Relaxed structures from a DFT study of these cases:
- Mg on Ga's site with added H near the interface of Al2O3 on GaN(0001)
- Mg on Ga's site near the interface of Al2O3 on GaN(0001)

They can include metastable forms and reference structures, such as a clean host or a free molecule. Learned potentials proposed many of the starting structures, and made any amorphous part.

A periodic cell (Al52Ga74H5MgN75O79), relaxed in HSE06:
286
Lattice="11.4785 0 0 -0.4415 11.47 0 -0.3313 -0.3754 23.6772" pbc="T T T"
N 7.858 5.496 0.03
N 8.741 2.459 0.111
N 2.531 4.002 0.066
N 10.954 4.782 0.104
N 6.958 8.555 0.142
N 0.793 10.08 0.057
N 6.54 0.174 0.231
N 0.339 1.696 0.179
N 4.753 6.263 0.158
N 3.911 9.366 0.17
N 1.676 7.071 0.285
N 10.052 7.836 0.314
N 9.15 10.896 0.267
Ga 5.162 1.486 0.67
Ga 2.16 2.194 0.697
Ga 7.354 3.738 0.67
Ga 4.312 4.471 0.746
Ga 2.557 10.631 0.725
Ga 8.299 0.734 0.849
Ga 10.475 3.011 0.766
Ga 1.223 5.232 0.78
Ga 9.575 5.991 0.783
Ga 6.558 6.751 0.767
Ga 3.494 7.577 0.8
Ga 5.668 9.831 0.823
Ga 10.958 11.35 0.776
Ga 0.34 8.362 0.895
Ga 8.673 9.096 0.866
N 5.191 1.448 2.659
N 2.115 2.194 2.667
N 10.499 2.979 2.716
N 7.393 3.725 2.668
N 4.309 4.492 2.709
N 1.229 5.231 2.714
N 9.601 5.989 2.723
N 6.541 6.789 2.726
N 3.471 7.566 2.729
N 2.567 10.637 2.679
N 10.936 11.403 2.71
N 8.288 0.696 2.775
N 8.695 9.112 2.779
N 5.643 9.861 2.757
N 0.353 8.332 2.87
Ga 3.446 0.944 3.345
Ga 5.642 3.216 3.332
Ga 9.957 7.776 3.348
Ga 6.509 0.188 3.368
Ga 0.35 1.714 3.361
Ga 8.726 2.487 3.37
Ga 2.555 3.962 3.362
Ga 10.943 4.751 3.386
Ga 7.835 5.487 3.362
Ga 4.781 6.27 3.36
Ga 1.748 6.972 3.351
Ga 6.942 8.575 3.408
Ga 3.869 9.359 3.372
Ga 0.819 10.214 3.361
Ga 9.178 10.89 3.397
Mg 0.346 8.319 5.225
N 6.521 0.182 5.318
N 3.445 0.943 5.302
N 0.341 1.715 5.317
N 8.742 2.468 5.327
N 5.647 3.222 5.292
N 2.55 3.96 5.319
N 10.946 4.757 5.339
N 7.843 5.496 5.312
N 4.784 6.283 5.312
N 1.76 6.95 5.283
N 9.936 7.773 5.281
N 6.946 8.595 5.348
N 3.859 9.355 5.323
N 0.813 10.231 5.289
N 9.188 10.88 5.344
Ga 5.194 1.451 5.948
Ga 4.318 4.498 5.921
Ga 6.544 6.793 5.947
Ga 3.438 7.553 5.944
Ga -0.079 -0.074 5.986
Ga 8.294 0.678 5.96
Ga 2.108 2.19 5.97
Ga 10.508 2.975 5.977
Ga 7.404 3.731 5.951
Ga 1.241 5.256 5.978
Ga 9.604 6.029 5.959
Ga 8.739 9.084 5.967
Ga 5.623 9.871 5.958
Ga 2.539 10.637 5.969
H 0.352 8.353 7.182
N 8.298 0.667 7.917
N 5.18 1.451 7.898
N 2.099 2.196 7.938
N 10.52 2.958 7.942
N 7.415 3.737 7.903
N 4.315 4.511 7.871
N 9.61 6.022 7.921
N 6.549 6.814 7.897
N 3.43 7.572 7.905
N 8.766 9.09 7.928
N 5.628 9.883 7.909
N 2.533 10.63 7.93
N -0.071 -0.092 7.955
N 1.222 5.259 7.963
N 0.35 8.317 8.184
Ga 8.74 2.453 8.538
Ga 5.636 3.235 8.504
Ga 2.575 3.972 8.542
Ga 4.779 6.298 8.488
Ga 6.974 8.619 8.514
Ga 3.862 9.364 8.543
Ga 6.515 0.203 8.554
Ga 3.431 0.935 8.585
Ga 0.348 1.678 8.63
Ga 10.909 4.752 8.582
Ga 7.843 5.522 8.558
Ga 1.724 7.015 8.624
Ga 10.008 7.772 8.636
Ga 9.198 10.879 8.581
Ga 0.808 10.148 8.676
N 5.633 3.258 10.43
N 4.788 6.321 10.415
N 6.992 8.67 10.45
N 6.491 0.25 10.503
N 3.402 0.928 10.544
N 8.743 2.459 10.476
N 2.603 3.976 10.508
N 7.818 5.533 10.523
N 3.853 9.378 10.487
N 9.224 10.887 10.533
N 0.347 1.64 10.632
N 10.878 4.748 10.56
N 1.709 7.023 10.595
N 10.061 7.752 10.576
N 0.809 10.033 10.622
Ga 1.226 5.209 11.021
Ga 10.474 2.932 11.145
Ga 7.393 3.719 11.051
Ga 4.38 4.558 11.073
Ga 6.519 6.873 11.072
Ga 3.504 7.589 11.098
Ga 8.77 9.117 11.112
Ga 5.635 9.925 11.061
Ga 8.284 0.677 11.168
Ga 5.152 1.525 11.165
Ga 2.126 2.216 11.209
Ga 2.55 10.62 11.231
Ga 9.533 6.015 11.29
Ga 0.342 8.237 11.272
Ga -0.511 11.281 11.32
H 8.325 0.643 12.708
O 1.092 5.028 12.849
O 6.602 7.391 12.837
O 4.807 1.936 12.938
O 7.316 3.375 12.876
O 4.763 4.774 12.923
O 3.902 7.51 12.895
O 9.081 8.973 12.94
O 5.343 9.993 12.879
O 1.838 2.46 13.051
O 10.39 3.006 13.084
O 9.038 6.136 13.149
O -0.244 10.72 13.115
O 2.568 10.841 13.115
O 0.23 7.856 13.179
Al 5.601 3.304 13.745
Al 8.155 7.676 13.675
Al 0.504 3.588 13.795
Al 5.313 8.38 13.81
Al 8.719 2.904 13.89
Al 4.039 6.073 13.921
Al 4.181 10.883 13.942
Al 0.837 6.378 13.951
Al 10.577 9.213 14.084
Al 1.135 11.145 14.328
Al 2.831 2.406 14.541
O 8.65 1.331 14.754
O -0.293 5.236 14.835
O 2.437 6.201 14.758
Al 9.338 5.738 14.927
O 6.975 8.619 14.859
O 5.523 0.474 15.015
O 4.119 3.585 15.008
O 4.27 9.417 14.979
O 5.094 6.859 15.064
O 9.641 7.626 15.115
O 0.416 0.788 15.19
O 3.03 0.758 15.241
O 6.652 2.978 15.226
O 8.968 4.021 15.187
O 0.711 9.629 15.246
O 9.449 10.252 15.231
Al 10.144 0.51 15.375
O 1.346 3.151 15.363
Al 7.017 1.173 15.588
O 7.531 5.945 15.678
Al 7.969 9.639 15.944
Al 6.506 7.324 16.132
Al 7.459 4.222 16.295
Al 4.492 0.843 16.503
Al 2.431 6.495 16.505
O 7.251 11.091 16.55
Al 0.623 1.981 16.645
Al -0.151 5.073 16.634
Al 4.344 3.955 16.736
Al 4.076 9.159 16.666
O 10.323 1.463 16.838
O 2.594 8.218 16.845
O 0.752 6.512 16.88
Al 0.975 9.082 16.895
O 9.737 5.824 16.968
Al 9.615 7.608 17.031
O 7.97 8.28 17.091
O 6.146 1.434 17.203
O 3.813 2.365 17.301
O 5.92 4.515 17.378
O 3.228 5.215 17.415
O 5.329 8.054 17.357
O 10.766 8.896 17.445
O 0.004 3.57 17.517
O 3.975 10.753 17.462
O 8.503 3.823 17.779
Al 9.548 2.458 18.032
Al 7.142 0.358 18.069
O 1.492 1.4 18.134
O 1.548 9.849 18.478
Al 9.063 5.358 18.704
O 8.491 1.176 18.75
Al 3.308 2.326 18.993
O 9.696 7.212 19.005
Al 5.067 7.679 19.071
Al 10.276 9.31 19.123
Al 1.529 -0.023 19.209
Al 5.892 4.64 19.207
O 5.905 10.788 19.245
O -0.633 11.025 19.316
Al 0.311 3.463 19.383
O 2.138 3.68 19.359
Al 2.925 5.324 19.374
O 4.645 6.013 19.42
O 3.74 8.812 19.43
O 8.685 10.119 19.373
Al 4.086 10.651 19.358
O 10.551 2.202 19.501
O 10.703 4.955 19.47
O 1.666 6.645 19.457
O 3.386 0.599 19.599
Al 9.857 0.504 19.68
O 4.812 3.274 19.679
O 7.536 5.21 19.709
Al 1.934 8.447 19.656
Al -0.203 6.667 19.824
O 6.496 8.094 19.94
Al 7.112 9.685 19.866
O 0.108 8.501 20.088
O 1.579 -0.29 21.143
O 6.731 2.092 21.349
O 0.537 3.616 21.306
O 3.045 5.137 21.299
O 3.975 10.622 21.316
O 9.315 0.633 21.409
O 3.403 2.282 21.536
O 5.807 4.775 21.524
O 2.035 8.647 21.474
Al 5.241 2.944 21.561
O 8.958 3.856 21.58
O 10.785 6.321 21.566
O 7.238 9.756 21.633
Al 3.162 0.454 21.672
Al 7.603 5.132 21.652
O 8.029 6.924 21.735
O 4.829 7.639 21.735
O 10.03 9.262 21.753
Al 0.476 9.586 21.778
Al 8.343 2.136 21.903
Al 2.237 3.641 21.854
Al 10.606 4.516 21.897
Al 6.632 8.066 21.886
Al 4.48 5.894 21.975
Al 3.665 9.002 21.995
Al 8.761 10.478 22.128
Al 9.637 7.527 22.161
H -0.012 1.313 22.837
H 6.246 -0.232 22.889
H 1.312 6.749 22.945
N 3.096 0.516 23.642
N 5.258 2.867 23.647

A periodic cell (Al52Ga74H5MgN75O79), relaxed in HSE06:
286
Lattice="11.4785 0 0 -0.4415 11.47 0 -0.3313 -0.3754 23.6772" pbc="T T T"
N 7.849 5.495 0.029
N 0.786 10.086 0.034
N 8.736 2.459 0.111
N 2.522 4 0.07
N 10.952 4.779 0.105
N 6.945 8.556 0.139
N 6.532 0.174 0.231
N 0.332 1.686 0.189
N 4.743 6.264 0.162
N 1.679 7.061 0.247
N 3.896 9.365 0.177
N 10.035 7.832 0.293
N 9.147 10.896 0.267
Ga 5.152 1.484 0.671
Ga 2.153 2.192 0.699
Ga 7.347 3.737 0.668
Ga 4.305 4.469 0.745
Ga 2.538 10.626 0.737
Ga 8.293 0.734 0.846
Ga 10.473 3.007 0.764
Ga 1.221 5.238 0.788
Ga 9.569 5.988 0.768
Ga 6.548 6.751 0.761
Ga 3.478 7.573 0.81
Ga 0.343 8.356 0.829
Ga 5.655 9.831 0.82
Ga 10.958 11.337 0.792
Ga 8.663 9.097 0.852
N 5.179 1.445 2.661
N 2.108 2.196 2.668
N 10.501 2.972 2.717
N 7.391 3.731 2.671
N 4.304 4.489 2.707
N 1.227 5.251 2.724
N 9.604 5.988 2.719
N 6.53 6.788 2.722
N 3.44 7.563 2.741
N 2.532 10.62 2.698
N 10.941 11.374 2.731
N 8.28 0.697 2.773
N 0.34 8.319 2.77
N 8.692 9.106 2.771
N 5.633 9.861 2.756
Ga 3.427 0.932 3.339
Ga 5.637 3.216 3.329
Ga 10.009 7.783 3.25
Ga 6.5 0.189 3.364
Ga 0.35 1.693 3.358
Ga 8.725 2.489 3.364
Ga 2.548 3.97 3.357
Ga 10.951 4.746 3.374
Ga 7.836 5.498 3.35
Ga 4.761 6.271 3.351
Ga 1.681 7.026 3.396
Ga 6.935 8.574 3.392
Ga 3.855 9.355 3.368
Ga 0.789 10.116 3.407
Ga 9.17 10.889 3.389
N 9.945 7.878 5.239
H 10.599 8.661 5.159
N 6.517 0.187 5.315
N 3.437 0.937 5.299
N 0.342 1.704 5.317
N 8.747 2.485 5.322
N 5.663 3.231 5.29
N 2.56 3.949 5.315
N 10.964 4.768 5.332
N 7.894 5.547 5.307
N 4.803 6.27 5.304
N 1.772 6.943 5.302
N 6.916 8.598 5.337
N 3.848 9.351 5.322
N 0.771 10.145 5.326
N 9.173 10.887 5.342
Ga 5.191 1.457 5.947
Ga 7.421 3.757 5.947
Ga 4.324 4.492 5.922
Ga 3.474 7.534 5.942
Ga -0.083 -0.081 5.996
Ga 8.285 0.7 5.959
Ga 2.108 2.186 5.973
Ga 10.516 2.975 5.977
Ga 1.268 5.241 5.986
Ga 9.652 6.023 5.976
Ga 6.545 6.795 5.952
Ga 8.63 9.146 5.999
Ga 5.598 9.884 5.96
Ga 2.526 10.64 5.965
Mg 0.618 8.299 6.14
N 8.295 0.678 7.912
N 5.178 1.457 7.894
N 2.099 2.197 7.936
N 10.524 2.964 7.938
N 7.423 3.754 7.895
N 4.318 4.513 7.868
N 9.624 6.043 7.909
N 6.549 6.819 7.895
N 3.432 7.571 7.904
N 8.757 9.097 7.928
N 5.628 9.887 7.907
N 2.529 10.63 7.924
N -0.074 -0.091 7.957
N 1.23 5.258 7.966
N 0.361 8.308 8.091
Ga 8.743 2.463 8.535
Ga 5.642 3.241 8.5
Ga 2.578 3.974 8.546
Ga 4.775 6.3 8.492
Ga 6.97 8.621 8.527
Ga 3.857 9.364 8.54
Ga 6.513 0.208 8.552
Ga 3.425 0.93 8.584
Ga 0.351 1.674 8.631
Ga 10.92 4.758 8.581
Ga 7.855 5.539 8.556
Ga 1.69 7.047 8.627
Ga 10.079 7.805 8.613
Ga 9.197 10.89 8.583
Ga 0.79 10.088 8.651
N 5.638 3.262 10.425
N 4.791 6.323 10.415
N 6.49 0.254 10.499
N 3.403 0.93 10.541
N 8.744 2.465 10.47
N 2.606 3.976 10.51
N 7.823 5.539 10.516
N 6.989 8.674 10.454
N 3.853 9.38 10.484
N 9.22 10.892 10.531
N 0.346 1.645 10.63
N 10.88 4.753 10.555
N 1.714 7.021 10.605
N 10.059 7.758 10.566
N 0.808 10.037 10.615
Ga 7.395 3.725 11.048
Ga 1.23 5.212 11.019
Ga 10.475 2.938 11.142
Ga 4.382 4.56 11.072
Ga 6.521 6.874 11.073
Ga 3.503 7.591 11.097
Ga 8.772 9.118 11.107
Ga 5.631 9.929 11.06
Ga 8.283 0.682 11.165
Ga 5.152 1.529 11.161
Ga 2.127 2.216 11.209
Ga 2.545 10.622 11.223
Ga 9.537 6.026 11.283
Ga 0.343 8.241 11.255
Ga -0.509 11.282 11.311
H 8.321 0.655 12.705
O 1.087 5.027 12.847
O 6.602 7.391 12.837
O 4.807 1.942 12.931
O 7.316 3.381 12.871
O 4.762 4.778 12.922
O 3.904 7.513 12.893
O 9.078 8.977 12.936
O 5.343 9.995 12.878
O 1.835 2.461 13.051
O 10.388 3.008 13.081
O 9.037 6.138 13.142
O -0.248 10.726 13.111
O 2.566 10.845 13.11
O 0.224 7.86 13.174
Al 5.599 3.308 13.741
Al 8.156 7.679 13.672
Al 0.5 3.59 13.793
Al 5.313 8.381 13.808
Al 8.717 2.906 13.886
Al 4.035 6.076 13.919
Al 0.832 6.381 13.943
Al 4.178 10.882 13.938
Al 10.578 9.217 14.073
Al 1.133 11.15 14.321
Al 2.826 2.409 14.542
O 8.648 1.333 14.752
O -0.296 5.239 14.832
O 2.431 6.205 14.754
Al 9.334 5.739 14.921
O 6.972 8.621 14.857
O 5.518 0.475 15.009
O 4.115 3.588 15.004
O 4.267 9.418 14.977
O 5.091 6.86 15.063
O 9.634 7.625 15.111
O 0.413 0.792 15.186
O 3.025 0.762 15.239
O 6.65 2.979 15.221
O 8.966 4.022 15.183
O 0.709 9.635 15.242
O 9.447 10.253 15.227
Al 10.141 0.509 15.37
O 1.342 3.155 15.363
Al 7.013 1.174 15.583
O 7.528 5.945 15.675
Al 7.966 9.641 15.941
Al 6.503 7.325 16.128
Al 7.456 4.223 16.291
Al 4.488 0.844 16.498
Al 2.424 6.495 16.502
O 7.247 11.093 16.546
Al 0.618 1.981 16.642
Al -0.158 5.071 16.631
Al 4.339 3.958 16.731
Al 4.071 9.159 16.663
O 10.32 1.457 16.838
O 2.586 8.22 16.842
O 0.748 6.506 16.886
Al 0.971 9.09 16.891
O 9.732 5.825 16.967
Al 9.611 7.608 17.025
O 7.966 8.281 17.088
O 6.141 1.436 17.198
O 3.809 2.368 17.294
O 5.915 4.514 17.374
O 3.225 5.217 17.412
O 5.324 8.055 17.353
O 10.763 8.895 17.441
O -0.007 3.566 17.514
O 3.971 10.754 17.458
O 8.499 3.823 17.775
Al 9.546 2.459 18.027
Al 7.137 0.361 18.065
O 1.491 1.403 18.132
O 1.543 9.853 18.474
O 8.485 1.179 18.748
Al 9.057 5.357 18.7
Al 3.297 2.325 18.983
O 9.69 7.215 19.005
Al 5.06 7.68 19.067
Al 10.267 9.309 19.118
Al 1.523 -0.02 19.207
Al 5.884 4.639 19.2
O 5.899 10.793 19.244
O -0.64 11.024 19.312
Al 0.305 3.464 19.38
O 2.131 3.681 19.354
Al 2.919 5.324 19.372
O 4.639 6.013 19.418
O 3.734 8.815 19.423
O 8.677 10.121 19.367
Al 4.08 10.653 19.354
O 10.546 2.201 19.5
O 10.698 4.956 19.464
O 1.662 6.645 19.458
O 3.383 0.602 19.597
Al 1.93 8.449 19.65
Al 9.851 0.504 19.676
O 4.803 3.275 19.676
O 7.528 5.206 19.706
Al -0.207 6.667 19.818
O 6.484 8.1 19.939
Al 7.104 9.689 19.864
O 0.102 8.503 20.082
O 1.573 -0.283 21.136
O 6.725 2.098 21.35
O 0.532 3.617 21.305
O 3.038 5.136 21.299
O 3.967 10.622 21.318
O 9.308 0.634 21.407
O 3.398 2.282 21.543
O 5.796 4.776 21.527
O 2.028 8.652 21.467
Al 5.233 2.945 21.557
O 8.953 3.858 21.58
Al 7.593 5.13 21.645
O 10.774 6.32 21.558
O 7.232 9.758 21.632
Al 3.156 0.454 21.674
O 8.011 6.921 21.726
O 4.816 7.641 21.736
O 10.019 9.262 21.742
Al 0.468 9.592 21.764
Al 8.338 2.138 21.901
Al 2.23 3.64 21.857
Al 10.602 4.517 21.897
Al 6.619 8.068 21.881
Al 4.469 5.895 21.978
Al 3.653 9.004 22.001
Al 9.62 7.526 22.141
Al 8.756 10.48 22.127
H -0.02 1.292 22.847
H 6.237 -0.232 22.889
H 1.343 6.716 22.907
N 3.087 0.511 23.648
N 5.252 2.865 23.65
